{"compound": "amorphous In-Ga-Zn-O (In:Ga:Zn = 2:1:2)", "system": "O atom (bonded to 2 In, 1 Ga and 1 Zn; 3.91 Å from the defect) at interstitial H (charge +1; as a hydroxyl; nearest metals In at 2.6 Å, Zn at 2.7 Å, In at 2.7 Å, Ga at 2.7 Å and In at 3.0 Å)", "method": "r2SCAN", "remark": "such values missed their lab check; a learned potential made the glass", "quadrupole coupling C_Q of ¹⁷O [MHz]": -2.82, "field-gradient asymmetry η": 0.73}
{"compound": "atomic I adsorbed on Si-terminated C54-TiSi2(111) precovered with 6.6 I per nm²", "system": "in-plane cell area 1.36 nm²", "method": "rev-vdW-DF2", "remark": "this method missed its lab check on clean surfaces; the surface itself rearranges", "adsorption energy (negative if bound) [eV]": -1.60, "change in adsorption energy from the clean surface (positive if weaker) [eV]": 0.86}
{"compound": "reaction SiH3CH3* → SiH2CH3* + H* on Ni-terminated δ-Ni2Si(100) (axes b < a < c) precovered with 5.7 CO per nm²", "system": "in-plane cell area 1.05 nm²", "method": "harmonic transition-state theory on RPBE//rev-vdW-DF2", "remark": "the layer rearranges into a higher form than its reference, and a lower one may exist; no saddle was found on the path", "log10 of the forward rate constant in s⁻¹ (200 °C)": 11.6, "log10 of the forward rate constant in s⁻¹ (300 °C)": 11.9, "log10 of the forward rate constant in s⁻¹ (400 °C)": 12.2, "log10 of the backward rate constant in s⁻¹ (300 °C, per site at unit coverages)": 13.1, "log10 of the reaction probability per collision from the gas (300 °C, if the layer doesn't block it)": -1.1}
{"compound": "[TiF2(OH)3(H2O)]²⁻ anion in water", "system": "geometry: octahedral, multiplicity: 2", "method": "B3LYP-D4/C-PCM with no outer waters", "O-H bond length of the most positive H [Å]": 0.970, "zero-point energy [kJ/mol]": 165.3, "coordination number of Ti": 6}